Calculated properties

PET-OMat-S (machine-learned potential) gives CdAl2 (space group Fm-3m) (remark: without LO-TO splitting) a maximum zone-center phonon frequency (no LO-TO splitting) of 205 cm⁻¹.
Stillinger-Weber (force field) gives Zn2STe (space group P3m1) (+3% uniaxial strain along [11-20]) (remark: without LO-TO splitting) a maximum zone-center phonon frequency (no LO-TO splitting) of 440 cm⁻¹.
GGA-PBEsol gives NaLiAgBi (space group F-43m) (remark: without LO-TO splitting) a maximum zone-center phonon frequency (no LO-TO splitting) of 245 cm⁻¹.
PET-OMAD-S (machine-learned potential) predicts that Mo2WAl (space group Fm-3m) (remark: without LO-TO splitting) has a maximum zone-center phonon frequency (no LO-TO splitting) of 330 cm⁻¹.
r2SCAN+D3(BJ) predicts that KScSe2 (space group P-3m1) (remark: without LO-TO splitting) has a maximum zone-center phonon frequency (no LO-TO splitting) of 293 cm⁻¹.
GGA-PBEsol predicts that SrCa2As2 (space group P-3m1) (remark: without LO-TO splitting) has a maximum zone-center phonon frequency (no LO-TO splitting) of 216 cm⁻¹.
GGA-PBEsol predicts that MgZnO2 (space group P-4m2) (-2% biaxial strain in the (001) plane) (remark: without LO-TO splitting) has a maximum zone-center phonon frequency (no LO-TO splitting) of 630 cm⁻¹.
GGA-PBEsol predicts that Hf2ZnN (space group R-3m) (remark: without LO-TO splitting) has a maximum zone-center phonon frequency (no LO-TO splitting) of 545 cm⁻¹.
GGA-PBEsol gives Li3NbO4 (space group I4/mmm) (remark: without LO-TO splitting) a maximum zone-center phonon frequency (no LO-TO splitting) of 684 cm⁻¹.
PET-MAD-S 1.6 (machine-learned potential) gives Nb4Co3Ir (space group I4/mmm) (uniaxial [110] strain of -1.5%) (remark: without LO-TO splitting) a maximum zone-center phonon frequency (no LO-TO splitting) of 281 cm⁻¹.
CAM-B3LYP+SOC gives TiGeP2O (space group Cc) (remark: without LO-TO splitting) a maximum zone-center phonon frequency (no LO-TO splitting) of 796 cm⁻¹.
r2SCAN meta-GGA gives InSbS4 (space group C2/m) (remark: without LO-TO splitting) a maximum zone-center phonon frequency (no LO-TO splitting) of 341 cm⁻¹.